Calculated properties

According to harmonic transition-state theory on RPBE//rev-vdW-DF2, loss of CO from adsorbed Ru(CO)₅, giving Ru(CO)₄* and CO*, on Al-terminated RuAl(100) already carrying 5.0 C₂H₅ per nm² (lateral cell area: 1.61 nm²) (remark: may be too fast, as any rise to the separated fragments isn't counted) has a log10(reaction probability per collision from the gas) at 300 °C, site blocking by the layer ignored of -39.6.
At the r2SCAN level, Ca migration by the vacancy mechanism in TiSi [Pnma] (on Si's site, paired with a vacancy of Si, axes b < c < a) shows a QTAIM (Bader) net atomic charge of Ca at the saddle point of 0.96 e, a magnetic moment of Ca at the transition state of 0 μB, a transition-state relaxation volume of 14.1 Å3 and a nearest calcium-titanium distance at the transition state of 2.31 Å.
At the r2SCAN level, a native carbon interstitial neighboring an interstitial oxygen atom in 4H-SiC (net magnetization 0 μB (q = +2), 1 μB (q = +1)) (remark: such barriers missed their lab check, and real ones can be far lower) shows a Marcus barrier for conduction-band electron capture by the +2 charge state of 1.28 eV, a classical h⁺ capture barrier (CCD curve crossing, q_initial = +1) of 0.09 eV and a Marcus barrier height for hole trapping at the defect with charge +1 of 0.09 eV.
At the r2SCAN ΔSCF on r2SCAN+rVV10 geometries level, a surface Al atom (bonded to 4 O; 3.0 Å below the adsorbate-free surface's top heavy atom) beside reacted Zr(NEtMe)4 (turned into C12H33N4Zr (with H from the slab, on O)) on amorphous Al2O3 with 7.2 OH per nm² (coverage 0.45 per nm²) (remark: its lab check passed, but had no case like this; one small patch, and a learned potential made the glass; the surface is metastable, as it has a lower form; its calibration, in a metal, may not carry over; other products may be lower) shows an Al 2p3/2 BE (vs. E_vac of the adsorbate-free surface, one-point calibration to experiment) of 79.28 eV.
At the ωB97X-D3(BJ) level, the gas-phase protolysis PtHF5 + H2 → PtH2F4 + HF (remark: a species has a lower, rearranged form) shows a triplet-path TS entropy, step 2 of 2, at 298 K and 1 bar with respect to infinitely separated reactants of -87.5 J/(mol K) and a ΔZPE‡ (triplet path, step 2 of 2, relative to separated reactants) of 3.4 kJ mol⁻¹.
At the rev-vdW-DF2 level, the SiH dissociation step on Co/Si-terminated CoSi₂(110) (SiH(a) → H(a) + Si(a)) (remark: not checked against measurements) shows a reaction energy for separately adsorbed reactants and products of 0.36 eV.
According to binary-encounter-Bethe (BEB) theory on G0W0 levels//ωB97X-D3(BJ), gaseous WH2Cl2 (name: dichlorodihydridotungsten) (remark: not checked against measurements) has a peak value of the total electron ionisation cross-section Q_ion of 13.1 Å² and a position of the maximum in the electron ionisation cross-section of 67 eV.
At the HSE06-D3(BJ) on r2SCAN+rVV10 geometries level, a parallel bilayer of GaSe-type AlS on GaS sliding from AbbA BccB to AbbA CaaC stacking (site letters run upward, cations lowercase and anions uppercase, layers constrained to equal in-plane lattice constants) (remark: not checked against measurements) shows a change in the electrostatic potential step (top vacuum minus bottom vacuum) of -6.0 mV and a switchable P_2D (half the absolute change in vertical dipole per area) of 0.026 pC/m.
At the r2SCAN+rVV10 level, an isolated Sn adatom at a close-packed step edge of W(110) (remark: the slab's magnetism may be an artefact) shows a distance to the nearest W atom at the step's foot of 2.83 Å, a Bader charge at the foot of the step of -0.12 e and an absolute Hirshfeld spin magnetic moment at the base of the step of 0.00 μB.
According to r2SCAN, a (112̄0)-oriented TaN surface [P6̄m2, hexagonal] (WC-structured slab, 16.1 Å thick, cut with steps, 2.88 by 10.17 Å periodic cell, on one of the two faces, the N atom 0.28 Å below the topmost atom) (remark: r2SCAN probably overstates the clean faces' magnetism) has a net Bader charge of -1.72 e, a minimum N-Ta distance of 2.138 Å and a local magnetic moment of 0.00 μB.
According to ωB97M-V/SMD//B3LYP-D4 with 12 explicit outer waters and a learned potential's vibrations, the aqueous conversion of [Zr(C2H3O2)(OH)2(H2O)5]⁺ (dodecahedral, singlet, ligand bound by 1 carboxyl O) to [Zr(C2H3O2)(OH)2(H2O)4]⁺ (dodecahedral, singlet, ligand bound by 2 carboxyl O) (balanced by liquid water; ligand, in any protonation state: acetate) (remark: not checked against measurements; unsure by about 10 kJ/mol) has a ΔG° at 25 °C of 10.0 kJ mol⁻¹.
At the r2SCAN level, a pair of Mo atoms, each substituting for Cu, in Cu [Fm3̄m, cubic] (2.37 Å pair in a 108-site cell, parent sites 2.53 Å apart, 4 host atoms common to both first shells) shows a change in total relaxation volume on association of the two defects of 0.5 Å3, a greatest distance moved by a host atom of 0.14 Å, a Bader charge on Mo of 0.48 e, a minimum Mo-Cu distance of 2.59 Å and an off-centre shift of molybdenum relative to its lattice site of 0.08 Å.
At the r2SCAN level, an O atom (bonded to 2 In and 1 Ga; 3.10 Å from the defect) at an O vacancy holding two H (charge 0; as two H on metals; the missing O was bonded to 2 In and 1 Ga; nearest metals Ga at 1.8 Å, In at 2.1 Å, In at 2.5 Å, Ga at 3.0 Å and Zn at 3.0 Å) in a-InGaZnO (In:Ga:Zn = 2:3:1) (remark: not checked against measurements; a learned potential made the glass; with the core hole its sign may differ) shows an O 1s binding energy shift in the initial-state approximation, relative to the O mean in the pristine film of 0.11 eV and an initial-state O 1s core-level shift (CLS) from the same atom's binding energy in the pristine structure of 0.36 eV.
According to rev-vdW-DF2, SiH4 adsorbed on Si-terminated MnP-type RhSi(011) (axes b < a < c) precovered with 4.4 PF3 per nm² (lateral cell area: 1.58 nm²) (remark: an adsorbed state may be short-lived; it may split as it lands) has a r_max(Si–H), adsorbate-internal bonds of 1.50 Å.
At the r2SCAN+rVV10 level, one He atom interacting with a free-standing 1H-MoSe₂ monolayer containing one V_Se on its top face (at the top-side physisorption well) shows a height above the sheet's mid-plane of 4.05 Å, a lateral offset from the center of the defect of 0.02 Å, a He Bader charge of -0.01 e, a minimum He(guest)–Se(sheet) distance of 3.93 Å, a largest sheet-atom displacement of 0.00 Å and a net spin magnetisation of 0.00 μB.
At the CCSD(T)//ωB97X-D3(BJ) level, the homogeneous gas-phase protolytic reaction between WO₂(CH₃O)Cl and CH₃OH producing WO₂(CH₃O)₂ and HCl (remark: the same calculation in ωB97M-V missed its lab check on transition metals' reaction enthalpies) shows a ΔH_rxn at 298 K of 9.4 kJ mol⁻¹.
At the RPBE//rev-vdW-DF2 level, the elementary step SiH₃OC(CF₃)(CHC(CF₃)(O))* → SiH₃* + hfac* over Ir(111) (hfac: hexafluoroacetylacetonate) (remark: the path may rise further; it probably has a faster way to split; only an estimate, as no saddle converged; further bonds break past the saddle; the reactant is unbound in this method, so this means little) shows a forward activation barrier from the adsorbed reactant of 0.42 eV.
At the HSE06 on r2SCAN geometries level, an O atom (bonded to 2 In and 2 Zn; 3.33 Å from the defect) at an O vacancy holding one H (charge -1; as H on metal; the missing O was bonded to 1 In, 1 Ga and 2 Zn; nearest metals Ga at 1.9 Å, Zn at 2.1 Å, In at 2.4 Å, Zn at 2.6 Å and In at 3.3 Å) in a-InGaZnO (In:Ga:Zn = 1:1:4) (remark: such values missed their lab check; a learned potential made the glass; it may ionize in a larger cell; metals trap two of the electrons, and in HSE06 such forms are almost never as stable as charge +1) shows a C_Q(¹⁷O) of 2.81 MHz.
At the TASK level, O-site N with added H close to the a-Al₂O₃/a-InGa₃Zn₂O₈ interface (2.5 Å deep in a-InGa₃Zn₂O₈, measured from interface 1) (remark: one site in one model; the passivant doesn't stay bonded at the defect; includes a wider rearrangement of the stack; an unsure charge correction; the same calculation in HSE06 missed its lab check) shows an E(+6/0) − EV, with EV of amorphous InGa₃Zn₂O₈ of 1.09 eV and an E(+5/0) − EV, with EV of amorphous InGa₃Zn₂O₈ of 1.16 eV.
At the r2SCAN + transition-state theory level, an O vacancy holding one H in amorphous In-Sn-Zn oxide (In:Sn:Zn = 3:1:2) (mean over sites) (remark: a learned potential made the glass; not checked against measurements; only 6 of 12 sites gave a value; in r2SCAN it would probably ionise first at some sites) shows a log10 of the jump rate in Hz at 100 °C, lowest-barrier H hop between metal neighbours, charge state +1 of -4.0, a log10 of the jump rate in Hz at 250 °C, lowest-barrier H hop between metal neighbours, charge state +1 of 0.9 and a log10 of the jump rate in Hz at 400 °C, lowest-barrier H hop between metal neighbours, charge state +1 of 3.6.
At the r2SCAN level, a Ga atom (bonded to 5 O; 3.73 Å from the defect) at interstitial H (charge +1; as a hydroxyl; nearest metals In at 2.6 Å, In at 2.6 Å, In at 2.6 Å, Zn at 2.7 Å and Zn at 3.0 Å) in melt-quenched amorphous InGaZnO₄ (quench rate 3 K/ps) (remark: not checked against measurements; a learned potential made the glass; without the cell's charged background, about 0.2 eV higher per unit of positive charge; with the core hole its sign may differ) shows a Ga 1s binding energy shift in the initial-state approximation, relative to the Ga mean in the pristine film of -0.19 eV and an initial-state Ga 1s core-level shift (CLS) from the same atom's binding energy in the pristine structure of 0.05 eV.
At the rev-vdW-DF2 level, the reaction Al(CH3)2Cl* → Al(CH3)2* + Cl* on Al-terminated Al3Ta(110) precovered with 8.6 CH3O per nm² (1.4 nm² cell) (remark: this method missed its lab check on clean surfaces' barriers; the layer has a lower arrangement that the search missed; the saddle has no imaginary mode on a rigid slab; the surface itself rearranges; the layer rearranges into a higher form than its reference, and a lower one may exist; it binds differently on the clean surface; the clean surface's value is doubtful) shows a ΔΔE_TS (covered − clean, each vs. gas phase) of 2.50 eV.
According to r2SCAN on HSE06 geometries, oxygen-site nitrogen neighboring an interstitial hydrogen atom in hexagonal La₂O₃ [P3̄m1, trigonal] (charge -1, spin 1/2, on the O site with 6 La at a mean 2.73 Å, about C3v symmetry, nucleus: La with 7 O at 2.36 to 2.82 Å, 4.23 Å from the atom with the most spin, mean of 3 alike) (remark: hardly checked against measurements for such a metal; this charge is never the stable one; the orbital term is left out, and may be large; the isotropic part lacks core polarization) has an isotropic hyperfine constant a_iso of ¹³⁹La of -9.11 MHz and an anisotropic ¹³⁹La hyperfine coupling constant b (A∥ = a + 2b) of 2.11 MHz.
According to RPBE, diffusion of the Si self-interstitial along the coincidence interface of B20 CoSi(001) with Ti(0001) (surface cell ratio 6:15, misorientation 0°, Ti strain ε1 = 3.4%, ε2 = -0.5%) (remark: the same calculation in r2SCAN missed its lab check; an idealized interface; metastable, as the host can rebuild around the defect; not relaxed in its magnetic state; the interface was relaxed in a higher electronic state) has a migration energy barrier in the [010] direction of 2.69 eV.
At the rev-vdW-DF2//r2SCAN+rVV10 level, the reaction In(CH3)3(g) → In(CH3)2* + CH3* (dissociative adsorption; In(CH3)2 goes to the P atom and CH3 to the In atom) at two top atoms that face each other across a trough (bare In and bare P) on clean InP(110) slab (lateral cell size 1.47 nm²) (remark: not checked against measurements) shows a reactant adsorption energy (negative if bound) of -1.16 eV and a relative energy of the product (non-interacting reactants taken as zero) of -1.22 eV.
According to r2SCAN on HSE06 geometries, oxygen-site carbon neighboring hafnium-site zirconium in HfO₂ [Pca2₁, orthorhombic] (charge +1, spin 1/2, on the O site with 4 Hf at a mean 2.18 Å, about C1 symmetry, nucleus: Zr with 7 O at 1.97 to 2.80 Å and 1 C at 2.25 Å, part of the defect, 2.25 Å from the atom with the most spin) (remark: the electron may be partly the host's own; the isotropic part lacks core polarization; in a test radical the isotropic part was over 25% off the all-electron value) has a ⁹¹Zr anisotropic hyperfine coupling constant b (A∥ = a + 2b) of -0.47 MHz.
At the rev-vdW-DF2 level, CH₃OH adsorbed on Ru(0001) already carrying 11.8 F adatoms per square nanometre (lateral cell area: 1.02 nm²) shows a q_ads (Bader) of 0.23 e, a change in work function due to adsorption of -0.65 eV and a largest harmonic frequency of the adsorbed species of 3091 cm-1.
At the rev-vdW-DF2 level, an atomic Cl adsorbate on the Si termination of NiSi₂(111) after preadsorption of CO to a surface density of 7.8 per nm² (lateral cell area: 1.15 nm²) (remark: the layer rearranges into a lower form than its reference; an adsorbed state may be short-lived; the layer has a lower arrangement that the search missed; the layer is metastable) shows a d_min(Cl–Si), adsorbate Cl to surface Si of 2.12 Å.
According to r2SCAN, an O atom (bonded to 2 Ga and 1 Zn; 2.34 Å from the defect) at interstitial H (charge +1; as a hydroxyl; nearest metals Zn at 2.4 Å, Ga at 2.4 Å, Ga at 2.6 Å, Zn at 2.6 Å and Ga at 2.8 Å) in amorphous Ga-Zn-O with Ga:Zn = 2:1 (remark: not checked against measurements; a learned potential made the glass; includes a lasting rearrangement of the glass; without the cell's charged background, about 0.2 eV higher per unit of positive charge; with the core hole its sign may differ) has an O 1s binding energy shift in the initial-state approximation, relative to the O mean in the pristine film of 0.42 eV and an initial-state O 1s core-level shift (CLS) from the same atom's binding energy in the pristine structure of 0.01 eV.
According to HSE06 on r2SCAN geometries, interstitial Co in a-SiCN:H with 21 at.% H (+1 charge state, Fermi level at the middle of the gap, averaged over supercells using the most stable site in each) (remark: not checked against measurements; the glass is a bond-switching model; the guest binds to a flaw of the glass in some cells; the glass settled further in some cells) has a solution energy relative to a free Co atom of -2.64 eV.
At the HSE06 level, Mn on Ga's site next to interstitial N in wurtzite GaN [P63mc] (charge +1, spin 2, about Cs symmetry, nucleus: Ga with 4 N at 1.89 to 1.91 Å, 3.54 Å from the atom with the most spin) (remark: a state with opposed spins is lower; not HSE06's ground state; the isotropic part lacks core polarization) shows an A_iso(⁶⁹Ga) of -14.4 MHz and a b(⁶⁹Ga) (axial hf term, A∥ = a + 2b) of -1.42 MHz.
At the r2SCAN on r2SCAN+rVV10 geometries level, the reaction Si-O + NH3 → Si-NH2 + H-O of one molecule with one Si-O bond in amorphous-phase TiSi₂O₆ (one reaction site chosen for a low transition state: 1.64 Å bond, attacked Si 4-fold coordinated by O, leaving O linked to 1 Si and 1 Ti at 140° from the bond) (remark: the same calculation in r2SCAN+rVV10 missed its lab check on reaction energies; a learned potential made the glass; the search is unsure in glasses with a metal) shows a reaction energy relative to the gas-phase molecule and the pristine glass (negative = exothermic) of -0.47 eV.